Formula & Symmetry & System & Functional & Remark & Isotropic hyperfine constant a_iso of ¹³⁹La [MHz] & Lanthanum-139 axial hyperfine parameter b (with A∥ = a + 2b) [MHz] \\
\hline
monoclinic HfO2 & P2_1/c, No. 14 & zirconium-lanthanum pair (Zr_Hf–La_Hf), charge 0, spin 1/2, about C1 symmetry, nucleus: La with 7 O at 2.24 to 2.44 Å, part of the defect, 2.36 Å from the atom with the most spin & HSE & the isotropic part lacks core polarization & 129 & 40.7 \\
hexagonal La2O3 & - & oxygen-hafnium pair (O_i–Hf_La), charge 0, spin 1/2, about Cs symmetry, nucleus: La with 7 O at 2.37 to 2.72 Å, 2.42 Å from the atom with the most spin & DD-PBE0 on HSE06 geometries & this charge is never the stable one; the isotropic part lacks core polarization & 62.5 & 21.4 \\
α-Al2O3 & R-3c & La on Al's site next to interstitial O, charge +2, spin 1, about C1 symmetry, nucleus: La with 11 O at 2.11 to 3.06 Å, part of the defect, 4.18 Å from the atom with the most spin & PBEsol on HSE06 geometries & the isotropic part lacks core polarization & -10.2 & 24.1 \\
HfZrO4 & Pc, No. 7 & lanthanum-gallium pair (La_Zr–Ga_Hf), polar orthorhombic phase, Hf and Zr in alternate (001) planes, charge -1, spin 1/2, about C1 symmetry, nucleus: La with 8 O at 2.32 to 2.78 Å, part of the defect, 4.43 Å from the atom with the most spin & r2SCAN on HSE06 geometries & this charge is never the stable one; the isotropic part lacks core polarization & 66.6 & 24.6 \\